CdZnSSe [P3m1], on the lattice of HgZnSSe by DFT (PBE) -> directionally averaged hole effective mass (harmonic mean) 0.287 m₀
HfZr$_{3}$O$_{8}$ [P$\bar{4}$m2] by r2SCAN meta-GGA (remark: doubtful) -> directionally averaged hole effective mass (harmonic mean) 1.567 m₀
GaAlP$_{2}$ [P$\bar{4}$m2], -0.8% biaxial strain parallel to (100) by RPBE+D3 -> directionally averaged hole effective mass (harmonic mean) 0.285 m₀, E(ε) − E(0) 1.491 meV/atom, avg. in-plane stress (+ = tension) -1.424 GPa
Si$_{2}$COS [Cc], ε_[010] = -0.8%, uniaxial by DFT (PBEsol) -> directionally averaged hole effective mass (harmonic mean) 1.405 m₀, E(ε) − E(0) 0.304 meV/atom, uniaxial stress σ (positive in tension) -0.649 GPa
CuBS2 [I-42d], +2.4% biaxial strain in the (001) plane by DFT (PBEsol) -> directionally averaged hole effective mass (harmonic mean) 0.633 m₀, E(ε) − E(0) 8.321 meV/atom, avg. in-plane stress (+ = tension) 3.959 GPa
In$_{2}$GeSiO$_{7}$ [Cm] by DFT (PBEsol) (remark: doubtful) -> directionally averaged hole effective mass (harmonic mean) 2.362 m₀
orthorhombic Cs4HFBr2 [#65], (010) in-plane biaxial strain of -2.4% by DFT (PBE) (remark: doubtful) -> directionally averaged hole effective mass (harmonic mean) 5.922 m₀
CaAl$_{2}$SnO$_{6}$ [R32] by r2SCAN meta-GGA (remark: doubtful) -> directionally averaged hole effective mass (harmonic mean) 1.907 m₀
BaAg$_{2}$SnS$_{4}$ [I222], strained +6.75% in shear between [100] and [010] by revPBE -> directionally averaged hole effective mass (harmonic mean) 0.514 m₀, E(ε) − E(0) 5.678 meV/atom, shear stress σ$_{s}$ 0.935 GPa
Li$_{3}$Ag$_{2}$F$_{5}$ [Immm], +0.8% biaxial strain parallel to (001) by PBEsol+D3(BJ) -> directionally averaged hole effective mass (harmonic mean) 2.391 m₀
YScInN$_{3}$ [I4mm], -1% biaxial strain parallel to (100) by WC -> directionally averaged hole effective mass (harmonic mean) 0.374 m₀
Ga$_{6}$AlP$_{3}$As$_{4}$ [R3m], ε_[11$\bar{2}$0] = +3%, uniaxial by r2SCAN meta-GGA -> directionally averaged hole effective mass (harmonic mean) 0.194 m₀